First-principles data

Formula	Functional	Shortest P-C distance, centre to ligand [Å]	Maximum centre–ligand P–C bond distance [Å]	IAO charge on the central P [e]	Central-atom P charge from Bader charge analysis [e]
gaseous PMe2(CF3)	PBE0-D3(BJ)	1.835	1.881	0.54	1.56
gaseous PMe2Et	PBE0-D3(BJ)	1.840	1.847	0.56	1.53